{"compound": "MgO", "space_group": "Fm-3m", "system": "in shear on (111) along [-1-12], other stresses relaxed", "method": "r2SCAN", "remark": "past the first instability in r2SCAN", "shortest Mg-O distance (among the unstrained crystal's neighbours, at the highest stress) [Å]": 2.01, "longest Mg-O distance (among the unstrained crystal's neighbours, at the highest stress) [Å]": 2.49}